Computed values

When CuNiSrSi(11-20) surface [P-6m2] (6.1 Å thin film) is calculated with HSE06, the theoretical bandgap energy is 0.00 eV.
We ran HISS on RhNb(001) surface [Pmma] (14.4 Å thin film) and found that its work function φ is 4.43 eV.
When Gd substituting for Y in scheelite-type YVO4 [I41/a] (1 in 4) is calculated with GAM, the substitution energy is 0.11 eV.
We ran HSE12s on GaCo2Ir [F-43m] and found that its net magnetic moment μ is 0.98 Bohr magnetons per atom.